Calculated properties

| Crystal | Space group | System | Method | Remark | ΔE relative to the Immm configuration [meV per atom] |
|---|---|---|---|---|---|
| orthorhombic CaCdMg₂SeTe₃ | Fmm2, no. 42 | - | hybrid DFT (HSE06) | - | 20.84 |
| orthorhombic Lu₂SSe₂ | Imm2, no. 44 | - | DFT (r2SCAN) | - | -9.305 |
| BaSr2S3 | C2/m | - | DFT-PBEsol | - | -3.675 |
| Ba2SrO3 | C2/m | C2/m order | DFT (r2SCAN) | - | -0.681 |
| orthorhombic CaCl₈MgSr₂ | Pmmm, no. 47 | - | hybrid DFT (HSE06) | - | 11.19 |
| orthorhombic BaO₃Sr₂ | Immm, no. 71 | Imm2 atomic arrangement | MACE-MPA-0 (machine-learned potential) | - | 0.000 |
| monoclinic GeSe₃Sn₂ | C2/c, no. 15 | - | r2SCANh | doubtful: it includes the strain energy of another functional's geometry | 0.649 |
| monoclinic MgSe₃Sn₂ | C2/m, no. 12 | C2/m atomic arrangement | vdW-DF-cx | doubtful: it includes the strain energy of another functional's geometry | -2.929 |
| monoclinic GeLa₃S₂ | C2/c, no. 15 | - | hybrid DFT (HSE06) | doubtful: it includes the strain energy of another functional's geometry | -1.485 |
| HfSn2SiO8 | Pmmm | - | DFT-PBEsol | doubtful: a label or description may not fit the structure that was computed | 61.71 |
| orthorhombic Br₃In₂Na | Immm, no. 71 | Imm2 atomic arrangement | SevenNet-l3i5 (machine-learned potential) | - | 0.000 |
| monoclinic lithium ruthenate | C2/m, no. 12 | C2-type order, 50% pairs of dissimilar atoms | DFT (LDA) | doubtful: it includes the strain energy of another functional's geometry | -27.89 |
| orthorhombic GeHf₂O₈Sn | Pmmn, no. 59 | - | TPSS | doubtful: it includes the strain energy of another functional's geometry | 25.76 |
| La6HfSc2 | C2/m | C2/m order with 33% unlike pairs | SevenNet-0 (machine-learned potential) | - | -1.103 |